First-principles data

Q: What does HISS give for Cs6Li9S2Br13 in P1, No. 1 (distant dopant pair)?
A: The computed gap between filled and empty levels is 2.950 eV, the net spin moment of the cell is 2 μB and the largest spin moment on one atom is 0.598 μB.

Task: estimate the r2SCAN result for P(S) (site 2 of 4) in SnPtS4 in P3m1, No. 156 (substituted fraction x = 1/16).
Answer: computed gap between filled and empty levels 0.000 eV

Q: What does HSE06 give for Ga substituting for Co in CoB2O4 in C2/c (25% Ga) (remark: not the ground state)?
A: The computed gap between filled and empty levels is 2.351 eV, the net spin moment of the cell is 8 μB and the largest spin moment on one atom is 2.545 μB.

Q: What does LDA give for As(Sb) (site 2 of 5) in BeSb2 in C2/c, No. 15 (substituted fraction x = 1/32)?
A: The computed gap between filled and empty levels is 0.129 eV.